DFT results

Compound  Space group  System  Functional  Remark  Surface energy [J/m2]
V<sub>8</sub>Mo<sub>4</sub>Cr  C2/m  (100) surface plane, d<sub>slab</sub> = 8.5 Å  r2SCAN  -  3.19
PdCuZnAl  F-43m  (110) surface plane, d<sub>slab</sub> = 4.2 Å  PET-OMat-S (machine-learned potential)  -  1.11
Ag<sub>2</sub>GaBS<sub>4</sub>  I-4  (100) surface plane, d<sub>slab</sub> = 8.2 Å  PBEsol  -  0.69
Au2Cu  P-62m  (10-10) surface, 19.5 Å film  HSE06  doubtful: it includes the strain energy of another functional's geometry  0.99